{"formula": "AlRuKH₆", "sg": "P312, trigonal", "xc": "HSE06", "electron band mass [m_0]": 0.87}
{"formula": "AuNaCaGeS₄", "sg": "C2, monoclinic", "case": "-1.5% isotropic strain within the (010) plane", "xc": "GLLB-SC", "electron band mass [m_0]": 0.63}
{"formula": "Ta₂BaS₆", "sg": "C2/m, monoclinic", "case": "-1% isotropic strain within the (100) plane", "xc": "HSE06", "electron band mass [m_0]": 0.74}
{"formula": "Al₂Mg₃O₆", "sg": "R3m, rhombohedral", "xc": "r2SCAN", "electron band mass [m_0]": 0.37}